Crystal & Symmetry & Functional & Remark & Energy of mixing from In3VO4 and In3TaO4 in the Imm2 structure [meV/atom] \\
\hline
In$_{6}$TaVO$_{8}$ & No. 25 & SCAN & doubtful: it includes the strain energy of another functional's geometry & 1.740 \\